OSb18Si6Ti30 in P-62m, No. 189, no spin by r2SCAN meta-GGA -> volume 18 Å^3/atom